DFT results

- MnNbP2O6 (P1): r2SCAN+U+rVV10 ρ 4.14 g/cm^3, ΔE vs. competing phases 82 meV atom⁻¹, N(EF) 0.08 per eV per atom